First-principles data

Formula  Space group  System  Functional  Remark  Result  lab value
Sc₂Cu₂Si₃ (scandium copper silicide)  Cmcm  (021)-oriented surface  r2SCAN meta-GGA  -  surface energy 1.6 J/m²  -
imiterite (Ag₂HgS₂)  -  -  HSE06 hybrid DFT  -  calculated band gap 1.4 eV  -
NiMnF₆ (nickel manganese fluoride)  R3̄  -  r²SCAN+U  -  largest atomic moment 2.56 μB; magnetisation 0.64 T; lead of parallel spins over the best other order 5 meV per magnetic atom  saturation moment per atom = 0.569 μB (LiSbF6 type, 4.2 K, magnetization vs 1/H)
Hg₂₄Cd₇CrSe₃₂ (mercury cadmium chromium selenide)  Cm  -  r²SCAN+rVV10  the magnetic order is undecided  largest atomic moment 3.34 μB; magnetisation 0.00 T; size of the spin polarisation at Fermi level 0.00 %; lead of parallel spins over the best other order -1 meV per magnetic atom  -
ScRh₃Sb (scandium rhodium antimonide)  I4mm  -  r2SCAN meta-GGA  -  magnetic moment 0.0 μB per atom  -
CuHg₂GaTe₄ (copper mercury gallium telluride)  I4̄2m  -  r²SCAN+rVV10  -  density 7.07 g/cm³; energy above competing phases 13 meV/atom; cohesive energy 2.54 eV/atom  -
Fe(CH6N4S)2(SCN)2  P-1  -  r²SCAN+rVV10  -  formation energy -0.1 eV per atom  -
Zr5Pb3Si  P63/mcm  (10-10) surface  r2SCAN meta-GGA  on (10−10), with the saddle 0.23 eV below the gas  barrier to splitting gaseous H2 in r2SCAN 0 eV  -
TaIn₃₁Sn₁₆S₁₆ (tantalum indium tin sulfide)  P1  -  HSE06 hybrid DFT  -  calculated band gap 0.3 eV  -
Ti₄In₂CN  P3̄m1  -  r2SCAN meta-GGA  -  volume 15 Å³ per atom  -
La2Pt3Si  R-3m  -  r2SCAN meta-GGA  -  density 12.66 g/cm³; energy above competing phases 155 meV/atom; cohesive energy 6.02 eV/atom; states at Fermi level 0.53 per eV per atom  -
YbAlB₄ (ytterbium aluminum boride)  Pbam  -  r2SCAN meta-GGA  -  elongation of the equilibrium shape 1.01; flatness of the equilibrium shape 1.22; share of the equilibrium shape on its main form of face 29 %; mean surface energy of the equilibrium shape 2.075 J/m²; formation energy of a 5 nm particle -0.339 eV per atom; sphericity of the equilibrium shape 0.92  -
Li6Pt2Cu  P6/mmm  -  r2SCAN meta-GGA  -  magnetic moment 0.0 μB per atom  -
MgRuO₄ (magnesium ruthenium oxide)  P2/c  Zn at an interstitial site (Znᵢ)  r2SCAN meta-GGA  with one Mg atom pushed out of its site  volume that one added Zn atom takes up 9.7 Å³  -
Sc₂Mo₂C₃ (scandium molybdenum carbide)  C2/m  (311̄)-oriented surface  r2SCAN meta-GGA  -  adsorption energy of O by r2SCAN -2.35 eV; adsorption energy of C by r2SCAN 1.86 eV; adsorption energy of C less that of O by r2SCAN 4.21 eV  -
(211) Zn₂SnSiAs₄ surface  I4̄  -  r²SCAN+rVV10  -  surface energy 0.9 J/m²  -